r2SCAN+U predicts that BaLaCuTiO6 (P4/mmm) has a ΔHf of -2.87 eV/atom.

HSE06 hybrid DFT predicts that BaGe2O5 (Cmce) has a ΔHf of -2.09 eV/atom.

r2SCAN meta-GGA predicts that Li11Ti24N36 (Cmm2) has a ΔHf of -1.55 eV/atom.

r2SCAN meta-GGA gives MgWRuOs (F-43m) a ΔHf of -0.12 eV/atom.

r2SCAN+rVV10 predicts that Na3Ba2AgTe4 (P-3m1) has a ΔHf of -1.33 eV/atom.

r2SCAN+U gives NiAlO(AsO4) (P-1) a ΔHf of -2.02 eV/atom.

r2SCAN meta-GGA predicts that spinel MgSc2Se4 (Fd-3m) has a ΔHf of -1.83 eV/atom.

r2SCAN+rVV10 gives ZrSn2S6 (P-31m) a ΔHf of -0.87 eV/atom.